Calculated properties

LDA run on LaRuMnSi2 (space group I-4m2) (remark: doubtful) finished: volume = 16.6 Å³ per atom
PBEsol+DMFT run on Mo₂CrPtN (space group P4/mmm, No. 123) finished: largest lasting moment of a d shell in the paramagnet = 0.732 μB, largest instantaneous moment of a d shell = 2.148 μB, mass enhancement of the quasiparticles = 1.419
r2SCAN+rVV10 run on CrB-type vanadium monoboride, uniaxial ε_[010] = -4.5%, ε_⊥ = 0 finished: density of states within about 0.2 eV of the Fermi level = 0.266 states/eV per atom, mean Fermi velocity = 3.922 10⁵ m/s
MACE-MPA-0 (machine-learned potential) run on InLaGe₂O₇ (space group C2/m, No. 12) finished: lowest optical phonon at the zone centre (negative if imaginary) = 39.51 cm⁻¹
GAM run on LuOH (space group R-3m) finished: mean electron mass = 0.77 electron masses
PBEsol+DMFT run on LaCoNb₂O₇Br (space group P4/mmm, No. 123), -0.75% (001) biaxial strain finished: largest lasting moment of a d shell in the paramagnet = 2.835 μB, largest instantaneous moment of a d shell = 2.871 μB
HSE06+D3(BJ) run on In₃Se₄ (space group R-3m, No. 166), uniaxial [1-100] strain of -1.2% finished: density of states within about 0.2 eV of the Fermi level = 0.147 states/eV per atom, energy relative to the unstrained cell = 0.782 meV/atom, uniaxial stress, positive in tension = -0.966 GPa
HSE06 run on hafnium dioxide (space group Pca2₁, No. 29) finished: computed band gap = 6.07 eV [experiment: HfO2 (phase not stated): band gap = 6.0 eV (gate dielectric)]
LDA run on MgRuGa (space group Amm2, No. 38) finished: density of states within about 0.2 eV of the Fermi level = 0.384 states/eV per atom
r2SCAN run on Cu₂ZnGeTe₄ (space group Ama2, No. 40) finished: energy of formation = -0.18 eV per atom
MACE-MPA-0 (machine-learned potential) run on UPt₄B (space group P6/mmm, No. 191) finished: elastic constant C44 = 45.26 GPa, Poisson's ratio (Hill average) = 0.364, longitudinal speed of sound in a polycrystal = 4.014 km/s, transverse speed of sound in a polycrystal = 1.854 km/s, elastic Debye temperature = 244.4 K
HSE06 run on Li₉Mg₂CoO₃ (space group P-3m1, No. 164) finished: density of states within about 0.4 eV of the Fermi level = 0.273 states/eV per atom, spin polarisation near the Fermi level = -13.74 %, largest spin moment on one atom = 1.979 μB
HSE12 run on ordered Sn₀.₂₅Ge₀.₅Si₀.₂₅Se₂ (space group P-4, No. 81) finished: computed band gap = 3.03 eV
r2SCAN run on TaNi₂Al₅ (space group I4/mmm, No. 139), at 6 GPa finished: volume = 13.2 Å³ per atom
DSH run on C₂₁H₁₂OTe₂ (space group P2/c, No. 13) (remark: doubtful: the cells may differ in a second way, such as a distortion that only some of them made, so their differences needn't come from the stated change) finished: computed smallest direct gap = 1.998 eV
PBEsol run on Sr₂TiPbO₆ (space group R-3, No. 148) finished: density = 6.640 g/cm³, mean distance to the nearest neighbour = 2.083 Å, lattice constant a = 5.748 Å, lattice constant c = 13.80 Å, mean distance from the Ti site to its 6 nearest neighbours = 1.956 Å